an O vacancy near the interface of amorphous Al2O3 on amorphous SiO2, 2.1 Å into the amorphous Al2O3 from interface 1 / hybrid DFT (HSE06) (remark: one site in one model; a metastable level; this method missed its lab check) / (+1/0) charge transition level above the VBM of amorphous Al2O3: 3.36 eV